| Compound | Symmetry | System | Functional | Remark | Result |
|---|---|---|---|---|---|
| TaTiBa₂O₆ | #225 | - | PBEsol+DMFT | - | long-time d-shell moment in the paramagnet (maximum over sites) 0.382 μ_B; largest instantaneous d-electron local moment 1.308 μ_B |
| PdNaO₆I | #149 | - | MACE-MPA-0 (machine-learned potential) | - | bulk modulus B 45 GPa |
| Te₂Se | #186 | - | TASK | doubtful | orientationally averaged effective hole mass (harmonic average) 0.312 m₀ |
| L10 IrNb(101) surface | - | 11.4-Å-thick slab | WC | doubtful: the cells may differ in a second way, such as a distortion that only some of them made, so their differences needn't come from the stated change | average DOS within approximately ±0.2 eV of the Fermi level 0.641 states/eV per atom |
| ordered RhPSe₀.₂₅S₀.₇₅ | #146 | - | HSE03 | - | calculated band gap 1.96 eV |
| Al₂InSc₅ | #140 | neutral In_Sc (12-fold site), relative to the pure elements, supercell of 32 atoms | r²SCAN | - | defect formation energy 0.43 eV |
| ZnAgHf | - | (100)-oriented film, ca. 8 Å thick, in the ordered crystal's own setting, outermost Ag sites occupied by Au | vdW-DF2 | - | calculated band gap 0.00 eV |
| Ru₅Nb₂Ta(100) surface | #55 | 10.8-Å-thick slab | r2SCAN+SOC | - | average DOS within approximately ±0.2 eV of the Fermi level 0.646 states/eV per atom |